Calculated properties

Compound	Symmetry	Case	Functional	Remark	Isotropic part of the ¹⁷O hyperfine tensor [MHz]	Uniaxial hyperfine constant b of the oxygen-17 nucleus (A∥ = a + 2b) [MHz]	¹⁷O quadrupolar coupling constant C_Q [MHz]	Site spin magnetisation (Voronoi-cell integration) [electrons]
monoclinic HfO2	-	complex formed by a Lu-for-Hf substitution and the Cu interstitial, charge -1, spin 1/2, about C1 symmetry, nucleus: O with 4 Hf at 2.11 to 2.30 Å, 2.87 Å from the atom with the most spin	DD-PBE0 on HSE06 geometries	this charge is never the stable one	-15.4	-7.67	-0.48	0.068
theta-Al2O3	C2/m, no. 12	complex formed by a Si-for-Al substitution and a Si-for-Al substitution, charge +1, spin 1/2, on the Al site with 4 O at a mean 1.77 Å and the Al site with 4 O at a mean 1.77 Å, about Cs symmetry, nucleus: O with 3 Al at 1.75 to 1.86 Å, 3.1 Å from the atom with the most spin	PBEsol on HSE06 geometries	this charge is never the stable one	-23.6	-3.50	3.05	0.041